At the CCSD(T)//ωB97X-D3(BJ) level, the gas-phase ion-pair formation e⁻ + BMe(AsH3) → B(AsH3)⁺ + CH3⁻ + e⁻ (remark: not checked against measurements; a ground state's spin is unsure) shows a thermochemical reaction threshold ΔE(0 K) of 10.31 eV. According to B2GP-PLYP-D3(BJ)//ωB97X-D3(BJ), the gas-phase dissociative ionization e⁻ + Hf(O)H → HfH + O⁺ + 2 e⁻ (remark: not checked against measurements) has a thermochemical reaction threshold ΔE(0 K) of 21.60 eV.